Computed values

Within SevenNet-l3i5 (machine-learned potential), Ba2CdCaSe4 [P2/m] is found to have an energy of formation of -1.62 eV per atom.
Within LDA, NbPt2Ni [I-4m2] is found to have an energy of formation of -0.55 eV per atom.
Within MACE-MPA-0 (machine-learned potential), SrAu2Zn2 [I4/mmm] is found to have an energy of formation of -0.52 eV per atom.
HfTaTi2N4 [Cmmm] was studied in TM, where its energy of formation equals -1.65 eV per atom.
Within r²SCAN, Sb4Se4Br3Cl [P3m1] (remark: doubtful: it includes the strain energy of another functional's geometry) is found to have an energy of formation of -0.53 eV per atom.
LaNiCuGa [R3m] was studied in MS1 (remark: doubtful: it includes the strain energy of another functional's geometry), where its energy of formation equals -0.44 eV per atom.
MnAlSi [Pnma] was studied in r²SCAN, where its energy of formation equals -0.27 eV per atom.
Cu2MgSiSeTe3 [Cm] was studied in r²SCAN, where its energy of formation equals -0.40 eV per atom.
Within optPBE-vdW, ScZnNiIn [F-43m] is found to have an energy of formation of -0.35 eV per atom.
Mg3Si2 [P4/mbm] was studied in PET-OMat-S (machine-learned potential), where its energy of formation equals -0.05 eV per atom.
Within WC, LaHTeSe [Pm] is found to have an energy of formation of -1.03 eV per atom.
Within PET-OMat-S (machine-learned potential), Heusler TiCu2In [Fm-3m] is found to have an energy of formation of -0.12 eV per atom.
Ag2HgHfSTe3 [Cm] was studied in LDA (remark: doubtful: it includes the strain energy of another functional's geometry), where its energy of formation equals -0.27 eV per atom.
Within HSE, Hg3ZnSe4 [R3m] is found to have an energy of formation of -0.44 eV per atom.
Within PET-MAD-S 1.6 (machine-learned potential), BaHfN2 [I-42d] is found to have an energy of formation of -1.54 eV per atom.
Ba2Sr2Cd4Si3Ge [I4mm] was studied in GAM, where its energy of formation equals -0.02 eV per atom.